Computed values

compound	system	method	remark	result
atomic F adsorbed on Ru/Si-terminated CsCl-type RuSi(110)	-	detailed balance with unit sticking on rev-vdW-DF2	this method missed its lab check on binding energies	lg(k_des/s⁻¹) at T = 200 °C -35.1; lg(k_des/s⁻¹) at T = 300 °C -26.4; lg(k_des/s⁻¹) at T = 400 °C -20.4
amorphous-phase ZrF4	reaction Zr* + 4 F* + Sn(acac)2(g) → Zr vacancy + ZrF3(acac)(g) + SnF(acac)(g) at a top Zr atom (originally bonded to 6 F), periodic surface cell, 1.39 nm² in area	HSE06-D3(BJ)//r2SCAN+rVV10	r2SCAN+rVV10 missed its lab check on which materials etch; one site of one small amorphous model	overall energy of reaction per atom etched 2.27 eV